First-principles data

Formula; Symmetry; Case; Method; Result
Ho6WN6F6; R-3; (2-1-13) surface; r²SCAN; surface formation energy 1.18 J/m2
Dy4VMn3B16; Pm; -; r²SCAN; formation enthalpy -0.71 eV atom⁻¹
TlGaO2; Ima2; -; r2SCAN+rVV10; atomic volume 15.4 Å³/atom
CoNi2Be3; P-3m1; spin-orbit: if heavy; r²SCAN; "phonon-limited resistivity at 300 K along the most conductive direction (r2SCAN, with any spin-orbit correction) 3.78 uOhm cm; resistivity along the most resistive direction divided by that along the least resistive (r²SCAN, any spin-orbit correction included) 1.82; electrical resistivity due to phonon scattering at 77 K in the Ziman approximation, using r2SCAN with any correction for spin-orbit interaction 0.32 uOhm cm; (1/ρ)(dρ/dT) of the phonon-limited resistivity at 300 K in r2SCAN with any SOC correction 0.451 % per K; electron Drude lifetime τD at T = 300 K from r2SCAN, with spin–orbit correction if any 48.5 fs; ħω_p (r2SCAN, incl. any SOC correction) 4.76 eV"